trigonal RhPt₃Sb₄ (#164), (101̄1) slab / r2SCAN / E_vac − EF 4.71 eV